Simulation summary

Task: estimate the PBEsol result for Co6Fe5Si [Immm, No. 71].
Answer: average volume per atom 10.9 Å³ per atom